trigonal CaGaAl2As in #156, (11-20) face, 4.2 Å thick
functional: GGA-PBE
mean distance to the nearest neighbour: 2.638 Å
distance between the film's outermost nuclei: 3.028 Å
shortest distance between two atoms: 2.511 Å